At the r²SCAN+rVV10 level, Pr<sub>5</sub>Sb<sub>2</sub>Te<sub>2</sub> (P4/nmm) shows an atomic volume of 32.4 A^3/atom.

According to HSE06, Al<sub>7</sub>Zn<sub>16</sub>Ag<sub>7</sub>Tl<sub>2</sub>Te<sub>32</sub> (P-42m) has a magnetic moment of 0.00 μ_B/atom.

At the r²SCAN level, the (111) surface of La2Ir2O7 (Fd-3m) shows a surface energy σ of 1.13 J/m^2.

According to r²SCAN+rVV10, Th<sub>2</sub>CAs (R-3m) has a ΔH<sub>f</sub> of -1.02 eV/atom.

At the r²SCAN+U level, Co35BO35N (Pm) shows a highest magnetic moment on any atom of 2.46 μB, a volume magnetization μ<sub>0M</sub> of 0.00 T and a lowest energy among non-FM spin configurations, referenced to FM of -59 meV per magnetic atom.

According to r²SCAN, a (201)-oriented WP<sub>3</sub> surface (Pnma) has a surface energy σ of 1.11 J/m^2.

At the HSE06 level, ordered BaHf<sub>0.5</sub>Ti<sub>0.5</sub>O<sub>3</sub> (Fm-3m) shows a calculated minimum direct energy gap of 3.99 eV and a calculated E<sub>gap</sub> with SO coupling of 3.96 eV. In experiments on BaHf0.5Ti0.5O3 (alloy, amorphous), the optical gap is 4.6 eV (film, direct allowed transition fit, spectroscopic ellipsometry).

According to derived from the study of a defect (r²SCAN, against HSE06's band edges), and from the study of self-trapping (r²SCAN, with the carrier's self-interaction removed), NbBi<sub>3</sub>O<sub>7</sub> (C222<sub>1</sub>) has a hole-to-proton replacement energy of -1.02 eV.